| Crystal | Case | Method | Remark | Bond distance of the new Si–H bond in the final state [Å] |
|---|---|---|---|---|
| Si(100)(2×1)-H, one H atop each dimer atom | etch step (*Si)SiF3 + HCl(g) → *SiH + SiClF3(g) (HCl breaking the last Si-Si back bond; once the site has reacted with 2 HF), 1.18 nm^2 surface supercell | r2SCAN+rVV10 | other bonds change too; the product probably lies well above its usual form | 1.51 |